First-principles data

monoclinic HfO2 in P21/c, Ru on Hf's site, net spin 1 μB at charge -1 and 0 μB at charge -2 by r2SCAN meta-GGA (remark: such barriers missed their lab check, and real ones can be far lower) → classical activation energy for electron capture at charge -1, from the CC diagram 0.04 eV, Marcus electron-capture barrier, q = -1 0.02 eV
Si(OEt)4 adsorbed on bare rutile TiO2(110), coverage 0.87 per nm², reacted: split into SiC6H15O3 (on O and Ti) and C2H5O (on Ti), 1 Si-O bond opened by r2SCAN+rVV10 (remark: not checked against measurements; depends on the slab's thickness; other products may be lower) → reactive adsorption energy relative to the gas-phase molecule (negative = exothermic) -2.82 eV
wurtzite-phase AlN(0001) film with top and bottom NbN(110) electrodes shorted together, 8 cation planes thick, rock-salt NbN strained to fit the film, abrupt single-domain model, planes counted from the interface that the polarization points away from by r2SCAN+rVV10 (remark: not checked against measurements) → layer-resolved density of states at EF for cation layer 1 0.0031 per eV per cation, layer-resolved density of states at EF for cation layer 2 0.00027 per eV per cation, layer-resolved density of states at EF for cation layer 3 3.4e-05 per eV per cation, layer-resolved density of states at EF for cation layer 4 8.3e-06 per eV per cation, layer-resolved density of states at EF for cation layer 5 3.4e-05 per eV per cation, layer-resolved density of states at EF for cation layer 6 0.00024 per eV per cation
SiO₂/strained-Si₀.₇₅Ge₀.₂₅(110) (in-plane lattice constant of Si), model's 19 Si atoms bonded to four Si in the Si0.75Ge0.25 in a stack by PBEsol on HSE06 geometries (remark: atoms' shifts narrowly missed their lab check; one small model of the interface; the frozen core made Si's shifts 12% too large in test molecules) → average initial-state binding-energy shift ΔEB of the Si 2p level from its mean in the interior of the Si₀.₇₅Ge₀.₂₅ -0.08 eV, lowest initial-state contribution to the silicon 2p chemical shift from the mean peak position inside the Si₀.₇₅Ge₀.₂₅ -0.36 eV, max. initial-state Si 2p CLS (vs. Si₀.₇₅Ge₀.₂₅-interior average) 0.11 eV
otherwise hydrogen-terminated Si(110) surface, band of the Si-H stretch of SiH2 bonded to Cl and Ge (2 modes per cell) at the reacting site before the step SiH2Cl* → SiH* + HCl(g) (at two bonded surface atoms (Ge-SiH2Cl and Ge-H)), 1.3 nm² cell by r2SCAN+rVV10 → minimum harmonic wavenumber among the band's modes 2209 cm^-1, harmonic vibrational frequency of the band's highest mode 2242 cm^-1
amorphous Al2O3 with 7.2 OH per nm², H2 adsorbed on a full inhibitor layer of isopropanol (bound by iPrOH + OH* → C3H7O* + H2O; 3.6 per nm²), 1.11 nm² cell by rev-vdW-DF2//r2SCAN+rVV10 (remark: r2SCAN+rVV10 missed its lab check on layers' densities and losses; one patch of a glass that a learned potential made; the slab has a lower form) → energy change on adsorption of the intact molecule (negative if bound) -0.09 eV
single Ru adatom on monolayer h-BN, unreacted with the surface by rev-vdW-DF2 (remark: the same calculation in r2SCAN+rVV10 missed its lab check) → adatom binding energy Eb, free-atom reference (positive = bound) 1.19 eV
zircon-type hafnium orthosilicate, O vacancy (V_O), net spin 0 μB at charge +2 and 1 μB at charge +1 by HSE06 hybrid DFT (remark: one charge is never the lowest (negative U)) → mass-weighted atomic displacement between the relaxed +2 and +1 charge states 6.95 amu^½ Å, largest shift in atomic position between the relaxed +2 and +1 charge states 0.85 Å
hafnium diarsenide (HfAs₂) in Pnma, #62, r2SCAN structure, axes b < a < c by LAK → areal ballistic conductance for transport normal to the (111) plane 0.0779 ×10¹⁵ S/m²
gas-phase dissociative electron attachment e⁻ + InH2(iPr) → InH(iPr) + H⁻ by ωB97M-V//ωB97X-D3(BJ) (remark: not checked against measurements) → thermochemical onset at 0 K 2.23 eV
clean W(110), C atom (in C2H6N; bonded to 3 H and N; one of 4 alike) of reacted Sn(NMe2)4 (split into C4H12N2Sn (on W) and 2 × C2H6N (on W)), coverage 0.88 per nm² by PBEsol ΔSCF on r2SCAN+rVV10 geometries (remark: not checked against measurements; other products may be lower) → vacuum-referenced C 1s binding-energy shift (using the adsorbate-free surface work function) relative to C bonded to 3 H and N in gaseous Sn(NMe2)4 -0.70 eV
clean Cu(111), reaction Si(nPr)(OMe)3 → Si(nPr)(OMe)2* + OMe* (Si(nPr)(OMe)3 = trimethoxy(propyl)silane), 1.48 nm² cell, gas at 10 Pa by transition-state theory on optB88-vdW//r2SCAN+rVV10 (remark: r2SCAN+rVV10 missed its lab check on sticking probabilities) → log10(k/s⁻¹) from the adsorbed state at 250 °C 0.2